{"compound": "CdZnS2", "space_group": "P-4m2", "method": "DFT-r2SCAN", "electronic permittivity by r2SCAN": 5.49}
{"compound": "ordered Sc0.5Ga0.5N", "space_group": "Pna21, #33", "method": "DFT-r2SCAN", "electronic permittivity by r2SCAN": 5.87}
{"compound": "monoclinic wolframite scandium orthoniobate", "method": "DFT-r2SCAN", "electronic permittivity by r2SCAN": 4.98}
{"compound": "SnBeAg2Se4", "space_group": "I-42m, #121", "method": "DFT-r2SCAN", "electronic permittivity by r2SCAN": 10.06}
{"compound": "Na4TeO5", "space_group": "P-1, #2", "method": "DFT-r2SCAN", "electronic permittivity by r2SCAN": 2.86}
{"compound": "YWN3", "space_group": "C2/c", "method": "DFT-r2SCAN", "electronic permittivity by r2SCAN": 6.47}
{"compound": "CCdTS", "space_group": "Pmn21, #31", "method": "DFT-r2SCAN", "electronic permittivity by r2SCAN": 9.35}
{"compound": "Pb2ZrS4", "space_group": "Pbam", "method": "DFT-r2SCAN", "electronic permittivity by r2SCAN": 9.75}
{"compound": "BiLiO2", "space_group": "P4/nmm, #129", "method": "DFT-r2SCAN", "electronic permittivity by r2SCAN": 7.52}
{"compound": "half-Heusler RhScTe", "method": "DFT-r2SCAN", "electronic permittivity by r2SCAN": 15.08}
{"compound": "Bi3InS6", "space_group": "P21/m", "method": "DFT-r2SCAN", "electronic permittivity by r2SCAN": 10.73}
{"compound": "cadmium niobate", "space_group": "Fd-3m, #227", "method": "DFT-r2SCAN", "electronic permittivity by r2SCAN": 5.84}